Computed values

- ZrAg3 [Pm-3m, No. 221]: DFT (PBEsol) density of states within about 0.2 eV of the Fermi level 1.448 states/eV per atom, mean Fermi velocity 2.578 10⁵ m/s
- TiCo [Pm-3m, No. 221], -3.6% uniaxial strain along [111], other dimensions held: HSE06 hybrid DFT density of states within about 0.2 eV of the Fermi level 0.311 states/eV per atom, spin polarisation near the Fermi level 56.53 %
- LaRu2SiP [I4mm, No. 107], on the lattice of SrRu2SiP: DFT (PBEsol) density of states within about 0.2 eV of the Fermi level 0.462 states/eV per atom
- Sc4RuCo [P4/mmm]: DFT-LDA density of states within about 0.2 eV of the Fermi level 0.818 states/eV per atom, spin polarisation near the Fermi level -5.10 %, largest spin moment on one atom 0.327 μB, magnetocrystalline anisotropy (positive for an easy axis) 0.000 meV/atom, magnetocrystalline anisotropy per volume (positive for an easy axis) 0.000 MJ/m³, orbital moment of the most magnetic element 0.019 μB
- Co2Ru2NiAg [Amm2, No. 38]: BEEF-vdW density of states within about 0.2 eV of the Fermi level 1.321 states/eV per atom, spin polarisation near the Fermi level -19.81 %, largest spin moment on one atom 1.455 μB
- VSnS2Se2 [P-3m1]: rev-vdW-DF2 density of states within about 0.2 eV of the Fermi level 0.292 states/eV per atom, spin polarisation near the Fermi level 69.94 %, largest spin moment on one atom 1.145 μB
- Sc3Li4 [I4/mmm, No. 139]: DFT (PBEsol) density of states within about 0.2 eV of the Fermi level 1.145 states/eV per atom, shear modulus (Hill average) 17.89 GPa, Young's modulus (Hill average) 44.63 GPa, elastic constant C11 49.79 GPa, elastic constant C12 22.39 GPa, elastic constant C13 21.33 GPa
- Ru2CuAl [P4/mmm, No. 123]: mBEEF density of states within about 0.2 eV of the Fermi level 0.729 states/eV per atom, mean Fermi velocity 4.023 10⁵ m/s
- MgZrAg [P4/nmm]: PBEsol+SOC density of states within about 0.2 eV of the Fermi level 0.398 states/eV per atom
- SrCu2Si2 [I4/mmm, No. 139], at 16 GPa: r2SCAN meta-GGA density of states within about 0.2 eV of the Fermi level 0.280 states/eV per atom
- Sc5PtAu4 [P4/mmm, No. 123]: AM05 density of states within about 0.2 eV of the Fermi level 0.778 states/eV per atom
- Ti5In4Ga [P4/mmm]: DFT-LDA density of states within about 0.2 eV of the Fermi level 0.871 states/eV per atom
- TiRe2S4Se2 [P3m1, No. 156], on the lattice of NbRe2S4Se2: rev-vdW-DF2 density of states within about 0.2 eV of the Fermi level 0.643 states/eV per atom
- CaIrAl4Si2 [P4/mmm, No. 123], +2.4% shear strain between [100] and [001]: DFT (PBEsol) density of states within about 0.2 eV of the Fermi level 0.202 states/eV per atom, energy relative to the unstrained cell 1.880 meV/atom, shear stress 1.402 GPa
- Ga3AlBSb5 [R3m, No. 160], +1% biaxial strain in the (0001) plane: HSE06 hybrid DFT density of states within about 0.2 eV of the Fermi level 0.029 states/eV per atom, energy relative to the unstrained cell 2.140 meV/atom, mean in-plane stress, positive in tension 1.255 GPa
- FePtNi [Amm2, No. 38]: AM05 density of states within about 0.2 eV of the Fermi level 0.791 states/eV per atom, spin polarisation near the Fermi level -57.96 %, largest spin moment on one atom 2.894 μB